Computed values

With DFT-HSE06, we obtain for Ni replacing Sn in tetragonal rutile tin(IV) oxide (charge +1, spin 1/2, about C2v symmetry, nucleus: Sn with 6 O at 2.02 to 2.30 Å, 2.3 Å from the atom with the most spin, mean of 2 alike) (remark: the isotropic part lacks core polarization) a Fermi contact term of the ¹¹⁹Sn hyperfine interaction of 71.9 MHz and an anisotropic part (A∥ − a)/2 of the ¹¹⁹Sn hyperfine interaction of 4.92 MHz.